Computed values

[r2SCAN, harmonic] La2Ir4ZnGe3 (P-4m2): one-dimensional root-mean-square displacement of germanium at 298 K from r2SCAN = 0.0911 Å
[r2SCAN, harmonic] La₂Ir₃Ge₅ (Ibam, orthorhombic): one-dimensional root-mean-square displacement of germanium at 298 K from r2SCAN = 0.0769 Å